We ran LDA on the (010) surface of MgCdZn2Te4 (space group Cm) (8.8 Å film) and found that its electron affinity is 3.78 eV.